An N atom (in C6H20HfLaN3O2; bonded to 2 C, Hf and La) of the adsorbed product of the step La-O-H* + Hf(NMe2)4 → La-O-Hf(NMe2)3* + HNMe2 (earlier: LaCp3 binds at O-H and loses Cp as CpH, then H2O replaces the grafted group's Cp with OH, releasing CpH (twice)) on SiO2(101) (α-cristobalite, single SiOH: 4.9 nm⁻²) (coverage 0.61 per nm²) was studied in HSE06 ΔSCF on r2SCAN+rVV10 geometries (remark: not checked against measurements; the product may have lower forms), where its ΔE_B(N 1s) vs. N bonded to 2 C and 1 Hf in Hf(NMe2)4(g) equals 0.94 eV.